First-principles data

Task: estimate the r2SCAN+U result for Mn3GeO6 [R3, #146].
Answer: total magnetic moment per atom 0.3 μB per atom

Task: estimate the HSE06 result for RbBa2(N3)5 [P2/c, #13].
Answer: calculated energy gap 5.1 eV